| compound | symmetry | system | theory | result |
|---|---|---|---|---|
| CaBiSe2Br | #12 | - | MACE-MPA-0 (machine-learned potential) | shear modulus (Hill average) 9.22 GPa; Young's modulus (Hill average) 24.21 GPa; Poisson's ratio (Hill average) 0.312; longitudinal speed of sound in a polycrystal 2.562 km/s; transverse speed of sound in a polycrystal 1.339 km/s; elastic Debye temperature 141.3 K |
| Y2IrPd3 | #166 | at 4 gigapascals | GGA-PBEsol | calculated band gap 0.00 eV |
| CuF3 | C2/m | +1.5% shear strain between [010] and [001] | rev-vdW-DF2 | calculated band gap 0.59 eV |
| Sr3Al3Si2SbO14 | #150 | - | RS-DDH | calculated smallest direct gap 7.515 eV |